Calculated properties

Within rev-vdW-DF2, MoO2Cl2 adsorbed on the Mo(110) surface precovered with 10.7 × 10^14 H atoms/cm² (slab area 1.12 × 10⁻¹⁴ cm² per cell) (remark: the layer rearranges into a higher form than its reference, and a lower one may exist; it may split as it lands) is found to have a shortest Mo_ads–Mo_surf distance of 2.29 Å, a shortest adsorbate-to-substrate Cl–Mo bond distance of 2.67 Å, a shortest adsorbate-to-substrate O–Mo bond distance of 2.09 Å, a longest molybdenum-chlorine bond length in the adsorbate of 2.51 Å and a longest molybdenum-oxygen bond length in the adsorbate of 2.16 Å.